First-principles data

A sheet of As4S2OSe3 was studied in DFT-LDA, where its calculated band gap equals 1.0 eV.
Lu2Si3N4O3 (P-421m) was studied in GGA-PBE, where its lattice constant a equals 7.586 Å, its lattice constant c equals 4.889 Å, its density equals 6.354 g/cm³, its mean distance to the nearest neighbour equals 1.794 Å and its shortest distance between two atoms equals 1.653 Å.
La2GeI2 (C2/m) was studied in r2SCAN+rVV10, where its shear modulus (Hill average) equals 14.22 GPa, its Young's modulus (Hill average) equals 35.71 GPa and its Poisson's ratio (Hill average) equals 0.256.
The (100) surface of HInO2 (Pmn21) (4.9 Å film) was studied in revPBE, where its ionization potential equals 5.8 eV.
Ba₂AlSb (Amm2, no. 38) was studied in PBE+D3 (remark: doubtful: it includes the strain energy of another functional's geometry), where its formation energy equals -0.6 eV per atom.
CoPd (R-3m) was studied in GGA-PBEsol, where its density of states within about 0.2 eV of the Fermi level equals 1.097 states/eV per atom, its mean Fermi velocity equals 3.546 10⁵ m/s, its spin polarisation near the Fermi level equals -74.01 % and its largest spin moment on one atom equals 1.882 μB. As measured, CoPd (phase not stated) has an ordered moment of 1.97 μB (for Co, neutron diffraction).
Within GGA-PBEsol, Sb4Se3Te3 (C2/m) is found to have a volume of 29 Å³ per atom.
a LaY₂(112̄0) slab (P6̄m2, no. 187) (7.2 Å thin film) was studied in PET-OMat-S (machine-learned potential), where its surface energy equals 0.8 J/m².
Within HSE06 hybrid DFT, CoNbO₄ (C2/m, no. 12) is found to have a calculated smallest direct gap of 3.325 eV.
Ru₂P (Fm3̄m, no. 225) was studied in GGA-PBEsol, where its calculated band gap equals 0.0 eV.
Within GGA-PBE, CeAgCuGe₂ (I4̄m2, no. 119) is found to have a spin polarisation near the Fermi level of 76.55 %, a largest spin moment on one atom of 0.756 μB, a shear modulus (Hill average) of 46.16 GPa, a Young's modulus (Hill average) of 117.8 GPa, an elastic constant C11 of 146.3 GPa and an elastic constant C12 of 46.66 GPa.
WTeS (C2/m, no. 12) was studied in SevenNet-l3i5 (machine-learned potential) (remark: doubtful: it includes the strain energy of another functional's geometry), where its formation energy equals -0.4 eV per atom.